First-principles data

crystal  symmetry  functional  k²_max (thickness-shear mode) [%]  largest thin-film piezoelectric coefficient e31,f [C m⁻²]  maximum energy harvesting figure of merit [GPa]
ZnGa₂GeN₄  No. 121  r2SCAN meta-GGA  1.0  0.38  1.6
LiGe₂N₃  No. 36  r2SCAN meta-GGA  1.8  0.52  3.3
K3AsS3  P213  r2SCAN+rVV10 and r2SCAN  0.0  0.01  0
lead tetragermanate  No. 5  r2SCAN meta-GGA  18.4  1.31  10.9
MgZnS₂  No. 160  r2SCAN meta-GGA  1.7  0.25  0.95
BaO₃  No. 41  r2SCAN meta-GGA  9.7  0.72  7.6
BaSe₂S  No. 113  r2SCAN+rVV10 and r2SCAN  3.3  0.35  1.3
BaRhTeO₆  No. 149  r2SCAN and HSE06  1.0  0.33  1.0
Mg₂HgTe₃  No. 9  r2SCAN+rVV10 and r2SCAN  1.0  0.15  0.2
Li3AlGeO5  Pna21  r2SCAN meta-GGA  10.7  0.71  7.4
chalcopyrite magnesium silicon arsenide  No. 122  r2SCAN meta-GGA  0.5  0.18  0.3
Na4FeO3  Cc  r2SCAN+U and HSE06  4.8  0.52  3.4
Cd₄Te₃Se  No. 215  r2SCAN+rVV10 and r2SCAN  0.6  0.12  0.2
BaAg₂GeSe₂S₂  No. 5  r2SCAN+rVV10 and r2SCAN  1.4  0.24  0.49
Mg4SiS6  Cc  r2SCAN meta-GGA  7.1  0.51  2.6
Zn₂SnSiP₄  No. 82  r2SCAN meta-GGA  0.0  0.04  0